First-principles data

formula; symmetry; system; experiment; functional; remark; result
GaAl5PAs5; P3m1; neutral Al vacancy (site 5 of 5), 36-atom cell; -; r2SCAN; -; density of states within about 0.4 eV of the Fermi energy 0.321 states/eV per atom
orthorhombic nickel germanide; -; (100)-oriented surface, 5.2 Å thin film; -; SevenNet-l3i5 (machine-learned potential); -; surface energy σ 1.14 J/m2
cubic KNaSbNbO₆; No. 216; -; -; RPBE; doubtful; directionally averaged hole effective mass (harmonic mean) 1.550 mₑ
rhombohedral ordered Cd₀.₅Hg₀.₅Se₀.₂₅Te₀.₇₅; No. 160; (112̄0)-oriented surface, 4.6 Å thin film; -; r2SCAN; -; VBM depth below vacuum 5.47 eV
monoclinic LaBa₂SbO₆; No. 12; -; -; MACE-MPA-0 (machine-learned potential); -; cell volume per atom 16.6 Å^3/atom
hexagonal MoSeTe; No. 187; -; -; LDA; -; "theoretical maximum gap around the Fermi energy 0.586 eV; theoretical electronic gap between occupied and empty levels 0.586 eV"
VNi2; -; (001) film, about 8 Å thick, with Ag for the outermost Ni; -; PBEsol; -; work function Φ 4.50 eV
rhombohedral strontium subnitride; No. 166; -; -; LDA; -; "density of states within about 0.2 eV of the Fermi energy 0.326 states/eV per atom; mean Fermi speed 4.606 10⁵ m/s"
orthorhombic PdSr₂O₃; No. 71; (001)-oriented surface, 6.4 Å thin film; -; PBEsol; -; E_vac − E_CBM 2.63 eV
monoclinic ordered Hf₀.₇₅Zr₀.₂₅S₂; No. 12; freestanding sheet, 2 monolayers; -; PBE+D3(BJ); -; VBM depth below vacuum 6.34 eV
YMnCo; Imma; -; -; PBEsol; -; "a-axis length 5.066 Å; lattice constant b 5.198 Å; c-axis length 6.920 Å"
VMn2AlO6; R3; -; -; PET-OMat-S (machine-learned potential); not the ground state; "elastic stiffness constant C44 66.82 GPa; highest Γ-point phonon frequency of the simulation cell 766.5 cm^-1"
theta-aluminum oxide; -; (100)-oriented surface, 5.8 Å thin film; Al2O3 (phase not stated): mean surface energy = 0.9 J/m²; revPBE; doubtful: it includes the strain energy of another functional's geometry; surface energy σ 0.41 J/m2
monoclinic ordered Ga₀.₆Al₀.₄As; No. 8; iron atom occupying a gallium lattice site (site 1 of 3), on 1 of 9 sublattice sites; -; LDA; doubtful: the moment doesn't fit the electron count, so bands are partly filled on this k-mesh; "net spin magnetisation per cell 3.83 Bohr magnetons; largest on-site spin moment 2.970 Bohr magnetons"
chalcopyrite AGSe; No. 122; (110)-oriented surface, 6.3 Å thin film; -; LDA; -; E_vac − E_CBM 4.55 eV
In3GaS4; P3m1; Al substituting for In (site 3 of 3), 1 in 12; -; PBE+D3(BJ); -; substitutional energy -0.77 eV